Cr$_2$OSI$_2$ (Pmm2, #25) by rev-vdW-DF2 (remark: doubtful: the gap is so narrow that the bands may be crossed or inverted) => calculated VBM–CBM gap 0.07 eV
LuInTa2O8 (P2) by HSE06@PBE => calculated VBM–CBM gap 5.52 eV